First-principles data

| Crystal | Space group | Method | Volume [Å³ per atom] |
|---|---|---|---|
| TiRu2Ni | P4/mmm | LAK | 13.7 |